Calculated properties

At the r²SCANh level, In2STeSe (Cc) (remark: doubtful: it includes the strain energy of another functional's geometry) shows a mixing enthalpy with respect to Imm2 In2STe2 and Imm2 In2SSe2 of 3.803 meV atom⁻¹.